First-principles data

Calculations on Hf4C3N (Pm-3m) with DFT-PBE (remark: doubtful: it includes the strain energy of another functional's geometry) yield a ΔH_mix relative to HfN (Fm-3m) and HfC (Fm-3m) of -54.81 meV/atom.

Calculations on Ru substituting for Co (site 3 of 4) in Co8GeSi7 (R3) (6.25% Ru) with DFT-PBE yield a calculated E_LUMO − E_HOMO of 0.000 eV.

With LDA+U, we obtain for phase III disodium sulfate a harmonic mean of the directional hole effective masses of 2.857 m0.

Calculations on neutral V_O in spinel zinc gallium oxide (28-site supercell, all Δμ = 0 relative to the elemental phases) with DFT-r2SCAN yield a formation energy of 5.37 eV.